Simulation summary

Calculations on SiH2F-GeH3 in an aqueous medium (pre-attack state, target bond denoted by the dash) with B3LYP-D4/C-PCM yield a Si-Ge distance (bond to the leaving group) of 2.388 Å.

Calculations on the mean spectrum of 32 random O atoms in amorphous InGaZnO4 with a low mass density of 4.75 g cm⁻³ (undefected, smeared by 1 eV, with the energy correction that puts the ZnO peak at its measured position) with LAK with a full core hole on r²SCAN geometries (remark: not checked against measurements; a learned potential made the glass) yield a peak cross-section of the O K-edge absorption (the only peak) of 0.91 Mb.